First-principles data

DFT-r2SCAN gives the (001) face of BaIr₂Si₉ in C2/c (terminated by Si over 2 Si) a surface LUMO depth below the bulk conduction band minimum of 0.17 eV and a directionally averaged tensile surface stress of 0.0 N/m.
DFT-r2SCAN gives the (001) surface of KNd2CuS4 in Cmcm (ending in half a plane of KCuS over S) a γ_surf of 0.54 J m⁻².
r²SCAN with HSE06 band edges gives a Ta substitutional on Si in 4H-SiC (on the 2a site, fractional coordinates 0, 0, 0) (remark: further charges may be stable) an emission bandwidth at 300 K for hole capture by a center of charge 0 of 0.41 eV.
r²SCAN with HSE06 band edges predicts that an Al substitutional on Zr in Hf₃ZrO₈ in P1 (remark: further charges may be stable) has a PL band width W(300 K) for electron capture by the 0 state of 0.71 eV.